1. Ti2Mn3Ge3O in P6_3/mcm, no. 193: r2SCAN density 6.34 g/cm³, formation energy with respect to competing phases 214 meV per atom, cohesive energy 4.41 eV/atom, electronic density of states at the Fermi level N(EF) 0.55 per eV per atom
2. LiTaO2 in R3m, no. 160: r2SCAN bulk modulus B0 171 GPa
3. Mn2FeO6 in P4_2/mnm, no. 136: r²SCAN+U (remark: the magnetic order is undecided) largest local moment 3.37 μB, Js 0.27 T, energy by which FM order is favored over the best competing order -8.4 meV per magnetic atom
4. CeW2B6 in Immm, no. 71: PBE density 10.03 g/cm³, formation energy with respect to competing phases 6 meV per atom, cohesive energy 7.02 eV/atom, electronic density of states at the Fermi level N(EF) 0.26 per eV per atom
5. NiSbTe in P2_13, no. 198: r2SCAN volume 21 Å³/atom
6. KSr2ScSe4 in P2/c, no. 13: r2SCAN computed VBM–CBM gap 2.0 eV
7. RbInBr4 in I41/a: G0W0 with the Bethe-Salpeter equation (from r²SCAN) computed optical band gap (G0W0-BSE) 4.52 eV, G0W0-BSE energy of the first direct exciton 4.52 eV, computed exciton binding energy included in the optical gap 0.98 eV
8. CuPaO4 in P4/nmm, no. 129: r²SCAN+rVV10 density 7.50 g/cm³, formation energy with respect to competing phases 176 meV per atom, cohesive energy 6.10 eV/atom
9. Ti2WO6 in P4_2/mnm, no. 136: r2SCAN computed VBM–CBM gap 0.2 eV
10. Ti3VB5O in Cmcm, no. 63, no spin: r2SCAN volume 9 Å³/atom
11. W2Ni3As in P6_3/mmc, no. 194: r2SCAN largest local moment 0.40 μB, Js 0.20 T, unsigned degree of spin polarisation at EF 46 %, energy by which FM order is favored over the best competing order 1 meV per magnetic atom
12. Li2MgSi in F-43m, no. 216: HSE06 computed VBM–CBM gap 0.5 eV